Computed values

## In2Ga3AlN6 (Cm)
DFT-PBEsol results
cell volume per atom: 12 Å³ per atom

## MnFe2Al (I4/mmm), at 3 GPa
DFT-r2SCAN results
net magnetization: 0.0 μB per atom
measured: MnFe2Al (L2_1, Fm-3m) at ambient pressure: saturation moment per atom 0.395 μB

## La3ScO6 (Cm)
r²SCAN+rVV10 results
theoretical bandgap energy: 4.0 eV

## Ge3SiO8 (Immm)
rigid-ion Morse (force field) results
cell volume per atom: 9 Å³ per atom

## In2AlN3 (I-4m2)
PET-MAD-S 1.6 (machine-learned potential) results
incompressibility: 160 GPa

## Pb2HfSnO6 (P4/mmm)
DFT (LDA) results
ρ_calc: 10.02 g/cm^3
average nearest-neighbor distance ⟨d_NN⟩: 2.190 Å
lattice parameter a: 4.072 Å
cell length c: 8.071 Å
mean Sn-site bond distance (CN = 6): 2.026 Å

## Sc2V3InO9 (P6_3cm)
DFT-r2SCAN results
net magnetization: 0.0 μB per atom

## Au2CuSn (P3m1)
PET-OMat-S (machine-learned potential) results
frequency of the lowest Γ-point optical mode (negative values denote imaginary frequencies): 57.30 cm⁻¹